DFT results

When an O atom (neighbours Ga at 1.85 Å (which has 5 O), Zn at 2.02 Å (4 O), In at 2.09 Å (4 O); 3.32 Å from the defect) at an O vacancy holding two H (charge 0; as two H on metals; the missing O was bonded to 2 In and 1 Ga; nearest metals In at 2.0 Å, Ga at 2.0 Å, In at 2.9 Å, Ga at 3.6 Å and Ga at 3.9 Å) in amorphous InGaZnO4 is calculated with r²SCAN (remark: such values missed their lab check; a learned potential made the glass; includes a lasting rearrangement of the glass), the ¹⁷O C_Q is 5.15 MHz and the ηQ is 0.54.